Computed values

When an O atom (bonded to 1 In, 1 Ga and 2 Zn; 3.29 Å from the defect) at an O vacancy (charge 0; the missing O was bonded to 1 Ga and 2 Zn; nearest metals Ga at 1.4 Å, Zn at 1.6 Å, Zn at 2.4 Å, Zn at 3.2 Å and In at 3.5 Å) in amorphous InGaZnO4 of low density (5.24 g/cm³) is calculated with DFT (r2SCAN) (remark: not checked against measurements; a learned potential made the glass; with the core hole its sign may differ), the initial-state oxygen 1s core-electron binding energy minus its mean value in the film without defects is 0.26 eV and the initial-state contribution to the O 1s binding energy shift, referenced to the same atom with no defect present is -0.04 eV.